Simulation summary

DFT (r2SCAN) run on aluminium antimonide [F4̄3m, No. 216], intrinsic-type stacking fault on the (111) plane, under 2% compressive biaxial strain in the plane, repeated every 50 Å (remark: not checked against measurements; a shift away from the gap comes only from the repetition) finished: theoretical narrowing of the energy gap E_g = 0.001 eV, VBM shift relative to the perfect crystal = 0.023 eV, E_CBM − E_CBM(perfect crystal) = 0.022 eV
HSE06 ΔSCF on r2SCAN geometries run on α-quartz SiO2 [P3221], B on Si's site next to a vacancy of O, charge +1, atom: O with 1 B at 1.35 Å and 1 Si at 1.60 Å, 1.4 Å from the defect (remark: such values missed their lab check; an unsure alignment) finished: O 1s binding energy shift with respect to the pristine bulk = 0.69 eV
r2SCAN+rVV10 run on (101̄0) face of β-Si₃N₄, initially adsorbate-free, following HF uptake of 6.8 molecules/nm², 1.32 nm² cell (remark: a rebuilt layer, which a real surface needn't reach) finished: mean Bader charge before modification of surface Si bonded to 1 F of the added atoms = 3.13 e, average Bader charge on surface Si atoms with 1 added F, after surface modification = 3.26 e, pre-modification average Si–N back-bond distance (bonds that remain unbroken) at surface Si sites that bind 1 added F = 1.698 angstrom, final mean length of surviving Si–N back bonds at surface Si coordinated by 1 added F = 1.720 angstrom
r2SCAN molecular dynamics run on clean Mo(110), one impact of a neutral 5 eV F atom, incident along the normal, aimed at a point 0.1 Å from the highest Mo atom, on a line that passes 0.10 Å from Mo at the top and 1.47 Å from Mo 2.1 Å below the top, slab at 0 K (remark: not checked against measurements; the total energy wasn't well conserved; one trajectory, not a mean) finished: kinetic energy of the scattered F = 1.86 eV, energy ratio E_1/E_0 of the scattered F projectile = 37.1 %
r2SCAN+rVV10//rev-vdW-DF2 run on the reaction AlFI* → AlF* + I* on Al-terminated Al3Ta(110) (remark: the same calculation in rev-vdW-DF2 missed its lab check; the saddle has no imaginary mode on a rigid slab) finished: transition-state energy relative to the adsorbed reactant = 0.68 eV
r2SCAN-D4/SMD//B3LYP-D4 run on Si–O scission in SiO₂ by NH₂OH(aq) (attacking atom: O, cluster model: Si(OH)₂F-OSi(OH)₃), 3 further explicit waters, etchant at 1 mol/L, associative path (remark: this method missed its lab check; the change with temperature is unreliable) finished: decadic logarithm of the Eyring–Polanyi rate per bond in s⁻¹ at 80 °C with etchant at 1 mol dm⁻³ = 1.4
r2SCAN+rVV10 run on adsorbed HBr on bare Cu(111), coverage 1.14 per nm², intact (remark: this method missed its lab check; at best metastable, as a reacted form is lower in r2SCAN+rVV10) finished: E_ads (negative for stable adsorption) = -0.31 eV
RPBE on r2SCAN geometries run on rhenium [P6₃/mmc, No. 194], substitutional In solute on the Re site at the (0001) deformation fault (I2) (remark: not checked against measurements; the reference site may not be converged) finished: E_seg at the site nearest the fault plane, negative for binding = -0.101 eV, E_seg at the most stable site near the fault, negative for binding = -0.092 eV